Simulation summary

r2SCAN gives actinium thorium oxide (Ac2Th2O7) (space group Fd-3m) (without spin polarization) a ρ_calc of 8.78 g/cm3 and an atomization energy per atom of 7.39 eV per atom.